beta-Ga2O3 (C2/m), gallium vacancy adjacent to a calcium-for-gallium substitution, on the Ga site with 4 O neighbours at a mean 1.84 Å and the Ga site with 6 O neighbours at a mean 2.00 Å, net spin 0 μB at charge -2 and 1 μB at charge -3, in a metastable form at charge -2 / DFT (r2SCAN) (remark: one charge is never the lowest (negative U); may be a broken-symmetry spin state; the pair isn't bound at some charges; an unsure charge correction; such values missed their lab check) / effective phonon energy (charge -2, along the -2/-3 configuration coordinate): 29 meV / relaxation energy (charge -3, from the geometry of charge -2): 0.92 eV / Huang Rhys factor (charge -3, from the geometry of charge -2): 19 / effective phonon energy (charge -3, along the -2/-3 configuration coordinate): 40 meV / emission width at 0 K (electron capture at charge -2): 0.48 eV
zircon-type HfSiO4, zinc-for-hafnium substitution, net spin 1 μB at charge -1 and 0 μB at charge -2 / DFT (r2SCAN) (remark: one charge is never the lowest (negative U); less sure for a partly filled level; such values missed their lab check) / effective phonon energy (charge -1, along the -1/-2 configuration coordinate): 21 meV / relaxation energy (charge -2, from the geometry of charge -1): 0.56 eV / Huang Rhys factor (charge -2, from the geometry of charge -1): 12 / effective phonon energy (charge -2, along the -1/-2 configuration coordinate): 30 meV / emission width at 0 K (electron capture at charge -1): 0.47 eV
diamond (C), gold substitutional, net spin 1 μB at charge +2 and 2 μB at charge +1 / DFT (r2SCAN) (remark: the spin is unsure; such values missed their lab check) / effective phonon energy (charge +2, along the +2/+1 configuration coordinate): 29 meV / relaxation energy (charge +1, from the geometry of charge +2): 0.15 eV / Huang Rhys factor (charge +1, from the geometry of charge +2): 5.0 / effective phonon energy (charge +1, along the +2/+1 configuration coordinate): 30 meV
zincblende GaAs, arsenic vacancy adjacent to a zinc-for-gallium substitution, net spin 1 μB at charge +1 and 0 μB at charge 0, in a metastable form at charge 0 / HISS (remark: one charge is never the lowest (negative U); one vibration describes it poorly; such values missed their lab check) / effective phonon energy (charge +1, along the +1/0 configuration coordinate): 10 meV / Huang Rhys factor (charge 0, from the geometry of charge +1): 58 / effective phonon energy (charge 0, along the +1/0 configuration coordinate): 12 meV / emission width at 0 K (electron capture at charge +1): 0.13 eV
bixbyite Sc2O3, aluminum-for-scandium substitution, on the Sc site with 6 O neighbours at a mean 2.12 Å, net spin 1 μB at charge +1 and 0 μB at charge 0, in a metastable form at charge 0 / HISS (remark: such values missed their lab check) / effective phonon energy (charge +1, along the +1/0 configuration coordinate): 42 meV / relaxation energy (charge 0, from the geometry of charge +1): 1.55 eV / Huang Rhys factor (charge 0, from the geometry of charge +1): 35 / effective phonon energy (charge 0, along the +1/0 configuration coordinate): 40 meV / emission width at 0 K (electron capture at charge +1): 0.60 eV
monoclinic HfO2 (P21/c), oxygen vacancy adjacent to a scandium-for-hafnium substitution, on the O site with 3 Hf neighbours at a mean 2.08 Å, net spin 1 μB at charge +2 and 0 μB at charge +1 / HISS (remark: such values missed their lab check) / effective phonon energy (charge +2, along the +2/+1 configuration coordinate): 29 meV / relaxation energy (charge +1, from the geometry of charge +2): 1.61 eV / Huang Rhys factor (charge +1, from the geometry of charge +2): 44 / effective phonon energy (charge +1, along the +2/+1 configuration coordinate): 33 meV / emission width at 0 K (electron capture at charge +2): 0.60 eV